DFT results

At the r²SCAN+rVV10 shifted to the HSE06 gap level, monoclinic barium bismuth copper selenide BaBiCuSe₃ in P2₁/m, #11 shows a calculated onset above band gap of 0.63 eV, an onset of direct absorption at 10 per μm of 2.80 eV, a direct absorption at 589 nm of 0.72 per μm and an efficiency of an ideal solar cell 0.5 μm thick by direct absorption of 15.7 %.